Computed values

Within r2SCAN ΔSCF on r2SCAN+rVV10 geometries, a C atom (in C4H9AlO; bonded to 3 H and Al) of the adsorbed product of the step O-AlMe(OiPr)* + H → O-AlMe(OCMe2)* + H2 (earlier: AlMe2(OiPr) monomer binds at O-H and loses Me as CH4) on (101)-oriented α-cristobalite SiO2 with a single-silanol surface concentration of 4.9 × 10¹⁴ cm⁻² (surface coverage 0.61 nm⁻²) (remark: not checked against measurements; the product may have lower forms) is found to have a C 1s core-level shift with respect to C bound to 3 H and Al in gaseous dimethylaluminum isopropoxide of -0.54 eV, an initial-state part of the C 1s shift (relative to C bonded to 3 H and Al in gaseous AlMe2(OiPr)) of 0.00 eV and a final-state (screening) part of the C 1s shift (relative to C bonded to 3 H and Al in gaseous AlMe2(OiPr)) of -0.54 eV.
A C atom (in C3H7ClSi; bonded to 2 H and 2 C) of reacted Si(nPr)Cl3 (split into C3H7ClSi (on O and Ru) and 2 × Cl (on Ru)) on (2×2)-O/Ru(0001) (0.25 ML, hcp hollow) (surface coverage 0.99 nm⁻²) was studied in PBEsol ΔSCF on r2SCAN+rVV10 geometries (remark: not checked against measurements; other products may be lower), where its core-level C 1s binding-energy shift (relative to C bonded to 2 H and 2 C in gaseous Si(nPr)Cl3, after adding the adsorbate-free surface's work function) equals -1.31 eV.
Within HSE06 ΔSCF on r2SCAN+rVV10 geometries, a C atom (bonded to 2 H, C and Ga; C-C 1.53 Å, C-Ga 1.98 Å) of intact adsorbed GaEt3 on clean (-111) face of HfO2 in the monoclinic phase (surface coverage 0.76 nm⁻²) (remark: not checked against measurements) is found to have a core-level C 1s binding-energy shift (relative to C bonded to 2 H, C and Ga in gaseous GaEt3) of -1.18 eV.
A C–C defect pair (C_O–C_Al) in sapphire (aluminium oxide) (charge -3, atom: C with 1 C at 1.25 Å and 3 Al at 1.96 to 2.11 Å, part of the defect) was studied in PBEsol ΔSCF on r2SCAN geometries (remark: such values missed their lab check; less sure, as charge may have moved towards the hole), where its C 1s core-level binding energy shift relative to substitutional C on the Al site in charge state +1 equals -10.26 eV.
Within PBEsol ΔSCF on r2SCAN+rVV10 geometries, a C atom (bonded to 3 H and C) of intact adsorbed MeCHO on Mo(110) with half a monolayer of O adsorbed at three-fold hollows in a (2×1) pattern (surface coverage 0.89 nm⁻²) (remark: not checked against measurements) is found to have a core-level C 1s binding-energy shift (relative to C bonded to 3 H and C in gaseous MeCHO, after adding the adsorbate-free surface's work function) of -2.09 eV.